Computed values

crystal, symmetry, method, result
GdNi3O6, P21/c, r2SCAN+U, bulk modulus B0 106 GPa
Au2CmBr5, P-1, r2SCAN+rVV10, ρ 7.30 g/cm^3; decomposition energy ΔEd (compound minus competing phases) 95 meV atom⁻¹; atomisation energy per atom 3.39 eV/atom